The 193Ir Mössbauer spectrum of BaIrSb2 (R-3m) was studied in r2SCAN+rVV10, where its isomeric shift of iridium referred to Ir metal equals -0.80 mm/s.
The Mössbauer hyperfine parameters of 193Ir in Mg$_4$NiIrIn$_2$ (P-6m2) was studied in DFT-r2SCAN, where its isomeric shift of iridium referred to Ir metal equals 0.22 mm/s.
The 193Ir Mössbauer spectrum of Ca2Ir2Si2B (C2/m) was studied in DFT-r2SCAN, where its isomeric shift of iridium referred to Ir metal equals 0.99 mm/s.
The Mössbauer hyperfine parameters of 193Ir in LaIrGe$_2$ (Immm) was studied in DFT-r2SCAN, where its isomeric shift of iridium referred to Ir metal equals 0.09 mm/s.